Computed values

Mercury replacing sodium (site 3 of 3) in rhombohedral sodium indium chloride Na3InCl6 (R3) (1 of 9 replaced) was studied in DFT-LDA (remark: doubtful: the moment doesn't fit the electron count, so bands are partly filled on this k-mesh), where its M_tot per cell equals 0.777 μ_B and its largest local magnetic moment (spin contribution) equals 0.270 μ_B.

Within GGA-PBEsol, a neutral Ga-on-Sc antisite (13-fold site) in Sc6NiGa2 (P-62m) (27-atom cell) (remark: doubtful) is found to have a M_tot per cell of 3.482 μ_B.

Arsenic replacing selenium (site 2 of 6) in monoclinic magnesium cadmium selenide MgCd2Se3 (Cm) (1 of 12 replaced) was studied in PBEsol+D3 (remark: doubtful: the moment doesn't fit the electron count, so bands are partly filled on this k-mesh), where its M_tot per cell equals 0.556 μ_B and its largest local magnetic moment (spin contribution) equals 0.239 μ_B.

Tin replacing phosphorus in hexagonal LaPO4 (lanthanum phosphate) (P6_222) (1 of 6 replaced) was studied in r2SCAN+D3(BJ), where its M_tot per cell equals 1 μ_B and its largest local magnetic moment (spin contribution) equals 0.103 μ_B.

Within DFT-LDA, nitrogen replacing oxygen (3-fold site) in monoclinic lutetium bismuth oxide LuBiO4 (C2/c) (1 of 16 replaced) is found to have a M_tot per cell of 1 μ_B and a largest local magnetic moment (spin contribution) of 0.535 μ_B.

Germanium replacing aluminum (site 2 of 4) in trigonal indium gallium aluminum phosphide In3GaAl4P8 (P3m1) (1 of 12 replaced) was studied in mBEEF (remark: doubtful), where its M_tot per cell equals 0.250 μ_B and its largest local magnetic moment (spin contribution) equals 0.037 μ_B.

Within MS-PBEl, palladium replacing gold (next to 10 Au and 2 Cr) in tetragonal CrAu8 intermetallic (I4/mmm) (1 of 24 replaced) (remark: doubtful) is found to have a M_tot per cell of 13.79 μ_B.

Within DFT-LDA, La substituting for Np in NpAl3 (Pm-3m) (1 in 8) (remark: doubtful: the moment doesn't fit the electron count, so bands are partly filled on this k-mesh) is found to have a M_tot per cell of 5.04 μ_B and a largest local magnetic moment (spin contribution) of 3.478 μ_B.

Within r²SCAN, tin replacing antimony (7-fold site) in orthorhombic rubidium antimonide RbSb (P2_12_12_1) (1 of 16 replaced) is found to have a M_tot per cell of 1 μ_B and a largest local magnetic moment (spin contribution) of 0.254 μ_B.

Within GGA-PBEsol, N substituting for O in Ba2TiSnO6 (Fm-3m) (1 in 24) is found to have a M_tot per cell of 0.999 μ_B and a largest local magnetic moment (spin contribution) of 0.458 μ_B.

Within GGA-PBEsol, gold replacing beryllium in orthorhombic beryllium silicon nitride (Pna2_1) (1 of 8 replaced) is found to have a M_tot per cell of 1 μ_B and a largest local magnetic moment (spin contribution) of 0.310 μ_B.

Within HSE, yttrium replacing magnesium in chalcopyrite magnesium silicon phosphide (1 of 10 replaced) (remark: doubtful) is found to have a M_tot per cell of 0.000 μ_B and a largest local magnetic moment (spin contribution) of 0.000 μ_B.

Within r2SCAN+rVV10, a neutral scandium vacancy (site 1 of 3) in monoclinic scandium gallium aluminum nitride Sc3GaAl2N6 (Pm) (24 atoms/cell) (remark: doubtful: the moment doesn't fit the electron count, so bands are partly filled on this k-mesh) is found to have a M_tot per cell of 2.608 μ_B and a largest local magnetic moment (spin contribution) of 0.576 μ_B.

Selenium replacing iodine in orthorhombic RaBiO2I (Cmcm) (1 of 8 replaced) was studied in SOGGA, where its M_tot per cell equals 1 μ_B.

Copper replacing germanium (site 2 of 3) in calcium metagermanate wollastonite (1 of 6 replaced) was studied in r2SCAN+rVV10, where its M_tot per cell equals 3 μ_B and its largest local magnetic moment (spin contribution) equals 1.087 μ_B.

Phosphorus replacing oxygen in rhombohedral SrZnO2 (strontium zinc oxide) (R-3m) (1 of 14 replaced) was studied in AM05, where its M_tot per cell equals 1 μ_B and its largest local magnetic moment (spin contribution) equals 0.642 μ_B.